Calculated properties

Compound, Space group, Method, Remark, Enthalpy of formation [eV per atom]
strontium cobalt silicide (SrCoSi), P4/nmm, r2SCAN+rVV10, -, -0.43
cesium rubidium copper antimonide (Cs3Rb2CuSb2), R-3m, PET-OMat-S (machine-learned potential), -, -0.35
RbTlIn2Cl4, P2/m, HSE06, -, -1.20
hafnium zirconium niobium nitride (HfZr3NbN5), I4mm, optPBE-vdW, doubtful: it includes the strain energy of another functional's geometry, -1.73
Pt-Ni-Cu-Al compound PtNi4CuAl4, Amm2, HSE06, doubtful: it includes the strain energy of another functional's geometry, -0.65
yttrium carbide (Y3C), Immm, PET-OMat-S (machine-learned potential), -, -0.21
Y2Sc6Sb3As5, Imm2, SevenNet-l3i5 (machine-learned potential), -, -1.19
TiNi2Te3, P21/m, rev-vdW-DF2, -, -0.47
Sn2SbSe4, Fdd2, HSE06, doubtful: it includes the strain energy of another functional's geometry, -0.28
zirconium rhodium germanide (Zr4RhGe), I422, r2SCAN+SOC, doubtful: it includes the strain energy of another functional's geometry, -0.67
Ti-W-Zn compound Ti5WZn2, I4/mmm, BEEF-vdW, doubtful: it includes the strain energy of another functional's geometry, -0.08
Mn-Fe compound MnFe5, P6/mmm, r2SCAN, doubtful: it includes the strain energy of another functional's geometry, 0.78
zirconium niobium carbide (ZrNb2C3), Immm, r2SCAN, -, -0.83
palladium platinum nickel sulfide (PdPt2NiS8), C2/m, r2SCAN+rVV10, doubtful: it includes the strain energy of another functional's geometry, -0.41
Hf-V-Bi compound HfV3Bi2, Cmcm, PET-OMat-S (machine-learned potential), -, 0.08
Ag2HgSnS2Se2, C2, r2SCAN, -, -0.31
In6NP4As, R3, r2SCAN+D3(BJ)-ATM, -, -0.27
Sn2Si3, I-4m2, optB88-vdW, doubtful: it includes the strain energy of another functional's geometry, 0.17
Hf-Rh-Al compound HfRh6Al5, Cmmm, HSE06, doubtful: it includes the strain energy of another functional's geometry, -1.30
titanium cobalt nickel silicide (Ti2Co3NiSi4), C222, r2SCAN, -, -0.57
lanthanum gold silicide (LaAuSi), P6_3/mmc, HSE06, -, -0.92
V-Cr-Mo-Mn compound V2Cr3MoMn6, I4mm, RPA@PBEsol, doubtful: it includes the strain energy of another functional's geometry, -0.03
strontium palladium phosphide (SrPdP), P6_3/mmc, TM, doubtful: it includes the strain energy of another functional's geometry, -0.95
Ta-Au-Cu compound TaAu2Cu, P4/mmm, MS1, doubtful: it includes the strain energy of another functional's geometry, -0.13